Crystal	Symmetry	Theory	Result
orthorhombic ZrNi	No. 51	r²SCAN	absolute value of the nuclear quadrupole coupling constant of nickel 13.8 MHz; maximum nickel nuclear quadrupole resonance (NQR) frequency 7.24 MHz
tetragonal Mg2InGa	No. 123	r²SCAN	absolute value of the nuclear quadrupole coupling constant of indium 48.4 MHz; maximum indium nuclear quadrupole resonance (NQR) frequency 8.06 MHz; gallium electric field gradient (Vzz) -3.65 ×10²¹ V/m²; (Vxx − Vyy)/Vzz at the Ga site 0.00; absolute value of the nuclear quadrupole coupling constant of gallium 15.1 MHz; maximum gallium nuclear quadrupole resonance (NQR) frequency 7.54 MHz
trigonal BiCrTeO6	No. 163	r2SCAN+U	absolute value of the nuclear quadrupole coupling constant of oxygen 6.12 MHz; maximum oxygen nuclear quadrupole resonance (NQR) frequency 1.66 MHz
orthorhombic LaCo2Al10	No. 63	r²SCAN	absolute value of the nuclear quadrupole coupling constant of cobalt 8.97 MHz; maximum cobalt nuclear quadrupole resonance (NQR) frequency 1.74 MHz
C16H10BrNO3	P-1	r2SCAN+rVV10	absolute value of the nuclear quadrupole coupling constant of bromine 533 MHz; maximum bromine nuclear quadrupole resonance (NQR) frequency 267 MHz
rhombohedral Li6IrO6	No. 148	r²SCAN	absolute value of the nuclear quadrupole coupling constant of oxygen 4.88 MHz; maximum oxygen nuclear quadrupole resonance (NQR) frequency 1.45 MHz
ScAg8Zn2	C2/m	r²SCAN	absolute value of the nuclear quadrupole coupling constant of zinc 3.67 MHz; maximum zinc nuclear quadrupole resonance (NQR) frequency 1.03 MHz
monoclinic BaIn2ThTe4	No. 10	r2SCAN+rVV10	absolute value of the nuclear quadrupole coupling constant of thorium 1134 MHz; maximum thorium nuclear quadrupole resonance (NQR) frequency 324 MHz
orthorhombic Sr2LaSi4	No. 71	r²SCAN	absolute value of the nuclear quadrupole coupling constant of lanthanum 14.2 MHz; maximum lanthanum nuclear quadrupole resonance (NQR) frequency 2.91 MHz
Ba2Au3Ga4Ge	P-4m2	r²SCAN	absolute value of the nuclear quadrupole coupling constant of germanium 59.8 MHz; maximum germanium nuclear quadrupole resonance (NQR) frequency 9.97 MHz
monoclinic C10H6N2S2	No. 15	r2SCAN+rVV10	absolute value of the nuclear quadrupole coupling constant of sulfur 47.5 MHz; maximum sulfur nuclear quadrupole resonance (NQR) frequency 25.2 MHz
PdSbS	Pca21	r²SCAN	absolute value of the nuclear quadrupole coupling constant of sulfur 10.1 MHz; maximum sulfur nuclear quadrupole resonance (NQR) frequency 5.18 MHz
orthorhombic EuTmCuS3	No. 63	r²SCAN	absolute value of the nuclear quadrupole coupling constant of copper 6.49 MHz; maximum copper nuclear quadrupole resonance (NQR) frequency 3.54 MHz
RbLiBeF4	P63	r²SCAN	absolute value of the nuclear quadrupole coupling constant of lithium 0.042 MHz; maximum lithium nuclear quadrupole resonance (NQR) frequency 0.021 MHz; beryllium electric field gradient (Vzz) 0.048 ×10²¹ V/m²; (Vxx − Vyy)/Vzz at the Be site 0.00; absolute value of the nuclear quadrupole coupling constant of beryllium 0.061 MHz; maximum beryllium nuclear quadrupole resonance (NQR) frequency 0.030 MHz
ScNbGe	P4/nmm	r²SCAN	absolute value of the nuclear quadrupole coupling constant of niobium 8.96 MHz; maximum niobium nuclear quadrupole resonance (NQR) frequency 1.49 MHz; germanium electric field gradient (Vzz) -2.51 ×10²¹ V/m²; (Vxx − Vyy)/Vzz at the Ge site 0.00; absolute value of the nuclear quadrupole coupling constant of germanium 11.9 MHz; maximum germanium nuclear quadrupole resonance (NQR) frequency 1.98 MHz
La2NpTaN6	P21/c	r²SCAN	absolute value of the nuclear quadrupole coupling constant of tantalum 462 MHz; maximum tantalum nuclear quadrupole resonance (NQR) frequency 92.4 MHz